First-principles data

r2SCAN predicts that SiTeS (I212121) has an electron effective mass of 0.55 m0.

LDA+U predicts that Mn2La2O3Te2 (I4/mmm) (-2.4% (100) biaxial strain) has a magnetic moment of 0.00 μB/atom.

PBEsol gives Na2Al2S3Te (C2) (remark: without LO-TO splitting) an ω_max(Γ) of 439 cm⁻¹.

GW (G₀W₀@r2SCAN) predicts that SnCdS2 (C2/m) (+2.4% biaxial (001) strain at constant perpendicular cell length) has a calculated smallest direct gap of 1.164 eV.

LDA predicts that Cs3VO4 (cesium orthovanadate) (Imm2) has an electron effective mass of 0.72 m0.

SevenNet-l3i5 (machine-learned potential) gives HfBaP2 (C2/m) a V/N of 25.0 A^3/atom.

r2SCAN predicts that Pb4NiIr (P4/mmm) (remark: without LO-TO splitting) has an ω_max(Γ) of 125 cm⁻¹.

HSE06 gives L12 AgPd3 (-2.25% biaxial (001) strain at constant perpendicular cell length) a D(E) averaged from about 0.2 eV below to about 0.2 eV above E_F of 0.709 states/eV per atom, an E_strain of 16.36 meV per atom and a mean biaxial stress (tension positive) of -8.148 GPa.